DFT results

HSE06+D3(BJ) predicts that rhombohedral NiI3 in R-3, no. 148 has a spin polarization near the Fermi level of 95.20 % and a maximum local spin moment of 1.319 μ_B.
N12 gives F_O (5-fold site) in monoclinic Sr2CrNbO6 in C2/m, no. 12 (1 in 18) (remark: not the ground state; doubtful: it includes the strain energy of another functional's geometry) an energy of substitution of -0.11 eV.